First-principles data

formula; functional; remark; result
Ti₂GaC (0001) on copper niobium selenide (110); r²SCAN+rVV10; this method failed a lab check: work of separation; work of separation W_sep 2.92 J/m^2
gadolinium/silicon (110) Schottky junction; r2SCAN meta-GGA; -; interface energy per unit area -2.38 J/m^2
titanium carbide (100) on thallium (0001); r²SCAN+rVV10; -; "work of separation W_sep 1.19 J/m^2; minimum interfacial distance 2.53 Å; contact potential difference Φ(TiC) − Φ(Tl) 0.95 eV"
AlInP₂ (001) [zincblende (100)]/zinc selenide (100) heterostructure, fit 2; HSE06 hybrid DFT; not checked against measurements; "valence-band offset (AlInP₂ minus ZnSe) -0.05 eV; conduction-band offset (AlInP₂ minus ZnSe) -0.21 eV"
vanadium (110) bonded to VSi-terminated A15-structured trivanadium silicide (001); r²SCAN+rVV10; -; "work of separation W_sep 5.04 J/m^2; work of adhesion (capped at twice the metal surface energy) 5.04 J/m^2; equilibrium contact angle 44 °; equilibrium interfacial distance d_0 2.03 Å"
lutetium monosilicide/silicon (110) Schottky junction, with segregated Ag; r²SCAN with HSE06 band edges; this method failed its lab check; "n-type SBH 0.52 eV; p-type SBH 0.60 eV"
Sc₃InN (110) on hafnium trisulfide (001); r²SCAN+rVV10; -; "minimum interfacial distance 2.53 Å; interfacial dipole shift -1.74 eV"
ScPd₃/zinc telluride (110) Schottky junction; r2SCAN meta-GGA; -; interface energy per unit area 0.52 J/m^2
Fm-3m MnO(100) on I-4 ZnGa2Te4(100); r²SCAN+rVV10; -; "work of separation W_sep 0.38 J/m^2; minimum interfacial distance 2.81 Å; interfacial dipole shift -1.67 eV"
CuAl (001) on cobalt monogermanide (100); r²SCAN+rVV10; -; "work of separation W_sep 2.70 J/m^2; minimum interfacial distance 2.33 Å; contact potential difference Φ(CuAl) − Φ(CoGe) -0.24 eV"
ErAu on AlGaN2(000-1); r²SCAN with HSE06 band edges; "this method failed its lab check; 4f levels left out"; "n-type SBH 1.26 eV; p-type SBH 2.92 eV"
R-3m PtTe(0001) on R-3c AlF3(0001); r²SCAN+rVV10; this method failed a lab check: work of separation; work of separation W_sep 0.17 J/m^2